Computed values

- N at the [12̄10](101̄1) STGB in hcp Ru (tilt axis [12̄10], boundary plane (101̄1)), one solute atom per 0.66 nm²: DFT-r2SCAN (remark: only its sign was checked against measurements) Rice-Wang change in the work of separation per solute atom (negative if embrittling) (solute at its most stable site on either fracture surface) -2.29 eV, change in the work of separation per area (solute at its most stable site on either fracture surface) -0.56 J/m²
- Al at the Σ19 (116)[1-10] symmetric tilt grain boundary in bcc Mo, one solute atom per 0.61 nm²: RPBE (remark: only its sign in r2SCAN was checked against measurements) Rice-Wang change in the work of separation per solute atom (negative if embrittling) (solute at its most stable site on either fracture surface) -0.53 eV
- carbon impurity at the CSL Σ9 (114)[11̄0] symmetric tilt boundary in fcc copper, one solute atom per 1.08 nm²: RPBE (remark: only its sign in r2SCAN was checked against measurements; the fracture surfaces are metastable) Rice-Wang change in the work of separation per solute atom (negative if embrittling) (solute at its most stable site on either fracture surface) -0.50 eV
- interfacial Ru in the Cu(111)/Al₂O₃(0001) coincidence interface (alpha polymorph of Al₂O₃, Al-terminated), one solute atom per 0.72 nm², matched at 13:4 surface cells, rotated by 13.9°, Al2O3 strained by -4.2% and -4.2%: DFT-PBEsol (remark: the same calculation in r2SCAN missed its lab check; an idealized interface, with no sites tried inside the Al2O3; the cell's two interfaces act on each other across the thin layer; the fracture surfaces are metastable) Rice-Wang change in the work of separation per solute atom (negative if embrittling) (solute on the Cu fracture surface) -0.02 eV
- F_i at the Σ5 (310)[001] STGB of CsCl-type NiAl, one solute atom per 0.78 nm²: RPBE (remark: not checked against measurements) Rice-Wang change in the work of separation per solute atom (negative if embrittling) (solute left where the cleavage finds it) -2.06 eV
- interstitial F at the Σ11 (113)[1-10] symmetric tilt grain boundary in L12 Al3Sc, one solute atom per 1.11 nm²: DFT-PBEsol (remark: not checked against measurements) Rice-Wang change in the work of separation per solute atom (negative if embrittling) (solute left where the cleavage finds it) -1.63 eV
- C at the Σ5 (001) twist GB in fcc Rh, one solute atom per 0.72 nm²: DFT-r2SCAN (remark: only its sign was checked against measurements) Rice-Wang change in the work of separation per solute atom (negative if embrittling) (solute at its most stable site on either fracture surface) -1.03 eV, change in the work of separation per area (solute at its most stable site on either fracture surface) -0.23 J/m²